Calculated properties

With r2SCAN+rVV10, we obtain for LaScSb (space group #139) a n(La 5d) per atom summed over filled states of 2.3, a barycentre of the filled part of the La 5d band referenced to the Fermi energy of -2.01 eV, a n(La 4f) per atom summed over filled states of 0.1, a barycentre of the filled part of the La 4f band referenced to the Fermi energy of -1.68 eV, a n(Sc 3d) per atom summed over filled states of 1.9 and a barycentre of the filled part of the Sc 3d band referenced to the Fermi energy of -1.30 eV.

Calculations on FeBr<sub>3</sub> (space group #148) with r2SCAN+U+rVV10 yield a n(Fe 3d) per atom summed over filled states of 5.9, a band center ε_3d − E<sub>VBM</sub> of occupied Fe states of -5.83 eV, a n(Br 4p) per atom summed over filled states of 5.4 and a band center ε_4p − E<sub>VBM</sub> of occupied Br states of -1.76 eV.

Calculations on YTaAl (space group P4/nmm) with r²SCAN yield a n(Y 4d) per atom summed over filled states of 2.0, a barycentre of the filled part of the Y 4d band referenced to the Fermi energy of -1.50 eV, a n(Ta 5d) per atom summed over filled states of 4.0, a barycentre of the filled part of the Ta 5d band referenced to the Fermi energy of -1.55 eV, a n(Al 3p) per atom summed over filled states of 2.5 and a barycentre of the filled part of the Al 3p band referenced to the Fermi energy of -1.79 eV.

Calculations on Y<sub>7</sub>CoSe<sub>5</sub> (space group #36) with r²SCAN yield a n(Y 4d) per atom summed over filled states of 2.1, a barycentre of the filled part of the Y 4d band referenced to the Fermi energy of -2.87 eV, a n(Co 3d) per atom summed over filled states of 7.7, a barycentre of the filled part of the Co 3d band referenced to the Fermi energy of -2.07 eV, a n(Se 4p) per atom summed over filled states of 4.6 and a barycentre of the filled part of the Se 4p band referenced to the Fermi energy of -5.04 eV.